Computed values

With r2SCAN on r2SCAN+rVV10 geometries, we obtain for the adsorbed product of the step O-H* + O-TiI3* → (O)2TiI2* + HI (earlier: TiI4 binds at O-H and loses I as HI) on amorphous SiO2 with 4.1 OH groups/nm² (coverage 0.69 per nm²) (remark: one small patch, and a learned potential made the glass; the surface is metastable, as it has a lower form; the product may have lower forms) a vacuum-level shift upon adsorption (vs. the adsorbate-free surface) of 0.05 eV. With r2SCAN on r2SCAN+rVV10 geometries, we obtain for intact adsorbed ClF3 on hydroxylated monoclinic ZrO2(-111) surface (4.5 bridging OH/nm²) (coverage 0.75 per nm²) (remark: at best metastable, as a reacted form is lower) a vacuum-level shift upon adsorption (vs. the adsorbate-free surface) of 0.72 eV. With r2SCAN on r2SCAN+rVV10 geometries, we obtain for reacted HfCp(NMe2)3 (turned into C11H24HfN3 (with H from the slab, on O)) on Ge(100)-(2×1):H,OH with one of each on every dimer and all OH along the same edge of the row (coverage 0.78 per nm²) (remark: other products may be lower) a vacuum-level shift upon adsorption (vs. the adsorbate-free surface) of -0.54 eV.